First-principles data

Within BEEF-vdW, a (010) slab of orthorhombic In2Ti (Cmmm) (13.1 Å film) (remark: doubtful: it includes the strain energy of another functional's geometry) is found to have a γ_surf of 0.89 J/m2. A (001) slab of orthorhombic AlRu6Ti5 (Immm) (19.3 Å film) was studied in HSE06 (remark: doubtful: it includes the strain energy of another functional's geometry), where its γ_surf equals 3.14 J/m2. Within r²SCAN, the (100) surface of Sc2Co2Zn (Immm) (7.9 Å film) is found to have a γ_surf of 1.78 J/m2. A (010) slab of roterbärite (BiPdCuSe3) (7.9 Å film) was studied in PBEsol, where its γ_surf equals 0.58 J/m2. Within PET-OMat-S (machine-learned potential), the (010) surface of Al5P3As2 (Cm) (5.9 Å film) is found to have a γ_surf of 0.84 J/m2. A (100) slab of tetragonal NiSrGe3 (I4mm) (6.5 Å film) was studied in PET-OMat-S (machine-learned potential), where its γ_surf equals 0.72 J/m2. A (110) slab of monoclinic Sc6S5 (C2/m) (5.2 Å film) was studied in HISS (remark: doubtful: it includes the strain energy of another functional's geometry), where its γ_surf equals 1.15 J/m2. Within r²SCAN, a (100) slab of double perovskite OsCuSr2O6 (5.3 Å film) is found to have a γ_surf of 0.72 J/m2. Within HSE06, the (101) surface of RhNi4Al5 (P4/mmm) (8.5 Å film) (remark: doubtful: it includes the strain energy of another functional's geometry) is found to have a γ_surf of 2.39 J/m2. A (001) slab of tetragonal PtIr (I4_1/amd) (3.9 Å film) was studied in r²SCAN, where its γ_surf equals 2.54 J/m2. Within r²SCAN, a (110) slab of cubic SnCoMn2 (F-43m) (8.4 Å film) (remark: doubtful: it includes the strain energy of another functional's geometry) is found to have a γ_surf of 0.46 J/m2. The (10-11) surface of ilmenite-type ZnSnO3 (R-3) (17.5 Å film) was studied in rigid-ion Morse (force field), where its γ_surf equals 2.51 J/m2. Within HSE06, a (10-10) slab of hexagonal InAgSr (P-62m) (6.7 Å film) (remark: doubtful: it includes the strain energy of another functional's geometry) is found to have a γ_surf of 0.66 J/m2. A (110) slab of orthorhombic Zn3PtCa (Cmcm) (20.5 Å film) was studied in PBEsol, where its γ_surf equals 1.07 J/m2. Within r²SCAN+D3(BJ)-ATM, a (10-11) slab of hexagonal aluminum diboride (P6/mmm) (18.3 Å film) is found to have a γ_surf of 1.74 J/m2. Within HISS, a (101) slab of delta′-dititanium nitride (11.2 Å film) (remark: doubtful: it includes the strain energy of another functional's geometry) is found to have a γ_surf of 2.76 J/m2. A (100) slab of orthorhombic Zn3CdMgTe5 (Imm2) (8.8 Å film) was studied in LDA, where its γ_surf equals 0.42 J/m2. Within r²SCAN, a (100) slab of tetragonal Ga2ZnPdLa (I-4m2) (4.3 Å film) is found to have a γ_surf of 1.21 J/m2. Within r²SCAN, the (100) surface of ZrAu (P4/nmm) (12.3 Å film) is found to have a γ_surf of 1.91 J/m2. The (110) surface of HfPdAgAl (F-43m) (9.1 Å film) was studied in r²SCAN+D3(BJ)-ATM+SOC (remark: doubtful: it includes the strain energy of another functional's geometry), where its γ_surf equals 1.70 J/m2. Within r²SCAN+D4, the (001) surface of LuInO3 (Pnma) (10.8 Å film) is found to have a γ_surf of 1.71 J/m2. A (11-20) slab of rhombohedral Al4PdSi (R-3m) (8.5 Å film) was studied in PET-OMat-S (machine-learned potential), where its γ_surf equals 0.94 J/m2. The (100) surface of Pd7SnGe2 (I4/mmm) (4.0 Å film) was studied in r²SCAN, where its γ_surf equals 1.33 J/m2. Within r²SCAN, a (100) slab of tetragonal Ag2Pd5Zr (I4/mmm) (6.0 Å film) is found to have a γ_surf of 1.65 J/m2.